Calculated properties

atomic F adsorbed on bare NiSi(010), in the setting Pnma, whose b is the shortest axis, adsorbate density 0.89 nm^-2; rev-vdW-DF2 (remark: may include a relaxation of the slab itself; the thin slab distorts; the surface is metastable, as it has a lower form); d_min(F_ads-Si_surf) 1.63 Å
wurtzite-type Al0.83Sc0.17N with charge-balanced vacancy concentrations of 4.17% on the cation sublattice and 4.17% on the N sublattice, zero external stress, random alloy modelled by one Al38Sc8N46 SQS; DFT (LDA); piezoelectrically stiffened longitudinal sound velocity along the c axis 8.62 km s⁻¹